Calculated properties

CdI2-type RhTe2; r2SCAN with the coupling to phonons; Sommerfeld coefficient γ in r2SCAN 7.54 mJ/(mol K²)